P-6m2 MoC(10-10) on top of I-4 ZnIn2Te4(100) was studied in r2SCAN+rVV10 with HSE06 band edges (remark: this method failed a lab check: a barrier's change between two metals on one substrate), where its n-SBH equals 0.63 eV and its p-SBH equals 0.82 eV.